First-principles data

## lanthanum tritelluride(0 1 0) [Cmcm]
vdW-DF-cx results
surface energy: 0.2 J/m²

## HfMoSi [Pnma], (110) surface
DFT (r2SCAN) results
surface energy: 2.6 J/m²

## IrSb₂ [P2₁/c]
DFT (r2SCAN) results
volume: 22 Å³ per atom

## Hf3OsCu2 [P-3m1], (11-20) surface
DFT (r2SCAN) results
surface energy: 2.0 J/m²

## NaCa3Al5SiO13 [P1]
DFT (r2SCAN) results
density: 2.55 g/cm³
energy above competing phases: 66 meV/atom
cohesive energy: 6.07 eV/atom

## TaNb₂C₂(01-15) [R-3m]
DFT (r2SCAN) results
remark: on (01−15), next to Nb
barrier to splitting adsorbed H2 in r2SCAN: 0.05 eV
energy of H2's fragments side by side in r2SCAN: -0.77 eV
transition-state energy for splitting H2 in r2SCAN: -0.24 eV

## BiBr2F [Immm]
hybrid DFT (HSE06) results
calculated least direct gap: 3.64 eV

## Sc₈FeCu₂ [C2/m]
DFT (r2SCAN) results
volume: 20 Å³ per atom

## Ce₂NBr [P6₃/mmc]
DFT (r2SCAN) results
net magnetic moment: 0.0 μB per atom

## La2B4O9 [P-1]
hybrid DFT (HSE06) results
formation energy: -3.0 eV per atom

## Zr3O3N2 [Cmcm], Fe on Zr's site
r2SCAN, against HSE06's band edges results
defect's donor level, below the conduction-band bottom: 3.30 eV
defect's acceptor level, above the valence-band top: 1.67 eV
defect's deepest level, from the nearer band edge: 1.67 eV

## Mg₂Ti₃O₈(10-10) [P6₃mc]
r2SCAN+rVV10 results
remark: a learned potential puts a cut that couldn't be used 0.15 J/m² lower; the crystal distorts in a learned potential
semilocal electron affinity: 4.38 eV
semilocal ionisation energy: 7.55 eV